First-principles data

## InGaBAl3N6 (Cm)
DFT (LDA) results
remark: doubtful: it includes the strain energy of another functional's geometry
mixing enthalpy with respect to P1 InGa2Al3N6 and P1 InB2Al3N6: 57.85 meV/atom